We ran CCSD(T)//ωB97X-D3(BJ) on the gas-phase dissociation BMe(OEt) → BMe + OEt (remark: not checked against measurements; a structure keeps a stray imaginary mode) and found that its bond dissociation energy (BDE) at 0 K is 4.59 eV. When cleavage of the FeCl$_2$–O bond in gas-phase FeOCl$_2$ is calculated with PBE0-D3(BJ)//ωB97X-D3(BJ) (remark: not checked against measurements), the bond dissociation energy (BDE) at 0 K is 2.12 eV.